Computed values

- GeBiSbS4, two-dimensional structure: hybrid DFT (HSE06) (remark: doubtful) ionization potential 6.46 eV
- ordered Hf0.75Ti0.25S2, two-dimensional structure, -3% in-plane biaxial strain: HISS ionization potential 6.97 eV
- Ge2Bi2Te5, two-dimensional structure: DFT (LDA) ionization potential 5.26 eV
- C3NH5I, two-dimensional structure, fixed C3NH5Br cell: HSEsol ionization potential 7.14 eV
- CdBr2, two-dimensional structure, uniaxially strained in-plane by +2%, normal to a shortest lattice vector, remaining dimensions unchanged: BLYP ionization potential 7.22 eV
- CeNI, sheet: DFT (r2SCAN) ionization potential 6.37 eV
- BiOBr, two-dimensional structure, fixed BiOCl cell: SCAN ionization potential 7.49 eV
- BiSb3SeTe5, two-dimensional structure, uniaxially strained in-plane by +4%, normal to a shortest lattice vector, remaining dimensions unchanged: DFT-PBEsol (remark: doubtful) ionization potential 5.03 eV
- HfSn2S6, two-dimensional structure, +4.8% in-plane biaxial strain: HSE06@PBE ionization potential 7.39 eV
- SnHgSe2, two-dimensional structure: PBEsol+D3(BJ) (remark: doubtful) ionization potential 4.58 eV
- Sn2SeTe, sheet, +1% biaxial strain in its plane: LAK (remark: doubtful: it relaxed to a cell whose proportions differ from the given one's by over 8%) ionization potential 4.80 eV
- ZrSnS2Se2, two-dimensional structure, +1% in-plane biaxial strain: r2SCAN+rVV10 (remark: doubtful) ionization potential 6.52 eV
- ordered SnSe0.75Te0.25, two-dimensional structure, +2.25% in-plane biaxial strain: DFT-PBEsol ionization potential 4.40 eV
- InS, two-dimensional structure: DFT-PBEsol ionization potential 6.40 eV
- WMoO6, sheet: LDA+U (remark: doubtful) ionization potential 9.02 eV
- TiCl3, two-dimensional structure: DFT (r2SCAN) ionization potential 5.70 eV